Relaxed structures from a DFT study of the etch step CHF3(g) → CF2 (near the surface, with no covalent bond to it) + F (on 2 Zr) + H (on 1 O) (CHF3 breaking its C-F bond) on bare monoclinic ZrO2(001)

They can include metastable forms and reference structures, such as a clean host or a free molecule. Learned potentials proposed many of the starting structures, and made any amorphous part.

A slab (CF3HO64Zr32), relaxed in r2SCAN+rVV10 with the first 24 atoms held:
101
Lattice="10.2553 0 0 0 10.4642 0 0 0 25" pbc="T T F"
O 4.068 3.734 6
O 9.196 3.734 6
O 4.068 8.966 6
O 9.196 8.966 6
O 1.314 1.067 6.239
O 6.441 1.067 6.239
O 1.314 6.299 6.239
O 6.441 6.299 6.239
Zr 2.827 5.001 6.896
Zr 7.954 5.001 6.896
Zr 2.827 10.233 6.896
Zr 7.954 10.233 6.896
Zr 0.121 2.426 7.085
Zr 5.249 2.426 7.085
Zr 0.121 7.658 7.085
Zr 5.249 7.658 7.085
O 1.55 3.726 7.686
O 6.678 3.726 7.686
O 1.55 8.959 7.686
O 6.678 8.959 7.686
O 3.697 1.302 7.989
O 8.825 1.302 7.989
O 3.697 6.534 7.989
O 8.825 6.534 7.989
O 3.952 3.991 8.613
O 9.082 3.99 8.611
O 3.953 9.222 8.612
O 9.08 9.223 8.613
O 0.931 1.583 8.968
O 6.059 1.583 8.969
O 0.931 6.815 8.97
O 6.057 6.817 8.97
Zr 2.488 2.84 9.505
Zr 7.618 2.841 9.504
Zr 2.489 8.073 9.506
Zr 7.616 8.074 9.505
Zr 4.812 0.235 9.808
Zr 9.936 0.239 9.81
Zr 4.81 5.47 9.811
Zr 9.938 5.468 9.811
O 1.229 4.182 10.342
O 6.362 4.191 10.334
O 1.229 9.419 10.338
O 6.359 9.418 10.341
O 3.272 1.329 10.731
O 8.4 1.333 10.732
O 3.268 6.561 10.736
O 8.399 6.565 10.733
O 3.614 3.899 11.247
O 8.747 3.903 11.244
O 3.613 9.127 11.245
O 8.738 9.134 11.248
O 5.653 1.045 11.642
O 0.53 1.054 11.643
O 0.525 6.279 11.649
O 5.651 6.279 11.648
Zr 2.08 4.997 12.172
Zr 7.206 4.999 12.166
Zr 2.079 10.232 12.166
Zr 7.202 10.229 12.174
Zr 4.397 2.393 12.475
Zr 9.536 2.403 12.479
Zr 4.39 7.62 12.486
Zr 9.521 7.628 12.477
O 5.963 3.642 12.994
O 0.841 3.652 13.024
O 0.813 8.899 13.009
O 5.947 8.884 13.014
O 2.931 1.248 13.367
O 8.068 1.251 13.366
O 2.926 6.469 13.379
O 8.047 6.487 13.37
O 3.196 3.938 13.996
O 8.324 3.941 13.968
O 3.183 9.164 13.966
O 8.31 9.171 13.99
O 0.213 1.529 14.314
O 5.337 1.509 14.292
O 5.32 6.738 14.318
O 0.193 6.757 14.304
Zr 1.644 2.828 14.918
Zr 6.778 2.81 14.871
Zr 6.759 8.037 14.894
Zr 1.618 8.069 14.893
Zr 4.066 0.217 15.063
Zr 9.182 0.245 15.081
Zr 4.026 5.476 15.116
Zr 9.17 5.475 15.081
O 0.404 4.168 15.73
O 5.602 4.161 15.731
O 0.429 9.424 15.749
O 5.569 9.402 15.742
O 2.84 1.476 15.99
O 7.937 1.506 15.984
O 7.933 6.741 15.989
O 2.821 6.821 15.971
F 3.018 4.184 16.951
H 4.346 2.774 17.539
C 3.711 3.528 17.992
F 4.383 4.47 18.626
F 2.784 3.029 18.781

A slab (CF3HO64Zr32), relaxed in r2SCAN+rVV10 with the first 24 atoms held:
101
Lattice="10.2553 0 0 0 10.4642 0 0 0 25" pbc="T T F"
O 4.068 3.734 6
O 9.196 3.734 6
O 4.068 8.966 6
O 9.196 8.966 6
O 1.314 1.067 6.239
O 6.441 1.067 6.239
O 1.314 6.299 6.239
O 6.441 6.299 6.239
Zr 2.827 5.001 6.896
Zr 7.954 5.001 6.896
Zr 2.827 10.233 6.896
Zr 7.954 10.233 6.896
Zr 0.121 2.426 7.085
Zr 5.249 2.426 7.085
Zr 0.121 7.658 7.085
Zr 5.249 7.658 7.085
O 1.55 3.726 7.686
O 6.678 3.726 7.686
O 1.55 8.959 7.686
O 6.678 8.959 7.686
O 3.697 1.302 7.989
O 8.825 1.302 7.989
O 3.697 6.534 7.989
O 8.825 6.534 7.989
O 3.953 3.989 8.612
O 9.081 3.991 8.612
O 3.952 9.223 8.614
O 9.082 9.222 8.61
O 0.931 1.582 8.97
O 6.056 1.585 8.971
O 0.93 6.816 8.969
O 6.058 6.816 8.97
Zr 2.489 2.841 9.506
Zr 7.617 2.841 9.503
Zr 2.489 8.072 9.505
Zr 7.62 8.072 9.502
Zr 4.809 0.238 9.811
Zr 9.939 0.235 9.811
Zr 4.812 5.466 9.809
Zr 9.937 5.471 9.811
O 1.231 4.188 10.337
O 6.36 4.185 10.339
O 1.228 9.413 10.345
O 6.363 9.423 10.33
O 3.268 1.329 10.737
O 8.399 1.332 10.732
O 3.272 6.561 10.73
O 8.399 6.564 10.732
O 3.613 3.895 11.246
O 8.741 3.9 11.246
O 3.613 9.131 11.249
O 8.748 9.134 11.241
O 0.525 1.048 11.647
O 0.529 6.286 11.646
O 5.652 6.272 11.646
O 5.648 1.042 11.652
Zr 2.08 5 12.165
Zr 7.205 4.996 12.171
Zr 2.079 10.23 12.173
Zr 7.205 10.225 12.162
Zr 4.39 2.388 12.487
Zr 9.519 2.394 12.476
Zr 4.396 7.623 12.475
Zr 9.534 7.636 12.482
O 5.95 3.65 13.012
O 0.817 3.661 13.007
O 0.837 8.892 13.033
O 5.97 8.863 12.988
O 2.926 1.236 13.382
O 8.046 1.247 13.368
O 2.929 6.478 13.365
O 8.067 6.48 13.365
O 3.187 3.93 13.975
O 8.312 3.935 13.986
O 3.203 9.16 13.998
O 8.33 9.161 13.967
O 0.191 1.52 14.301
O 5.311 1.52 14.32
O 0.208 6.769 14.317
O 5.323 6.752 14.305
Zr 1.623 2.827 14.885
Zr 6.752 2.816 14.896
Zr 6.778 8.037 14.876
Zr 1.642 8.06 14.925
Zr 4.044 0.226 15.112
Zr 9.157 0.245 15.072
Zr 4.05 5.46 15.076
Zr 9.186 5.473 15.079
O 0.433 4.173 15.746
O 5.563 4.171 15.744
O 5.638 9.434 15.699
O 0.411 9.425 15.761
O 2.795 1.545 15.988
O 7.94 1.518 15.987
O 2.778 6.683 15.974
O 7.945 6.727 15.981
F 3.055 9.378 16.928
H 1.603 0.157 17.591
C 2.322 9.926 18.01
F 1.777 8.897 18.625
F 3.216 0.033 18.793
